Crystal, Symmetry, Method, Remark, Result
Mg2IrPd, "P4/mmm, tetragonal", r²SCAN, "metallic, and in good metals electrons carry most of the heat", bulk-to-shear modulus ratio 2.02; v_l 4.79 km/s; S-wave velocity V_S 2.62 km/s; average sound velocity 2.92 km/s; Debye temperature T_D 352 K; minimal lattice thermal conductivity (k_min) 0.91 W/m-K
IrAuZn2, P4/mmm, r²SCAN, -, mean atomic volume 14.4 Å^3/atom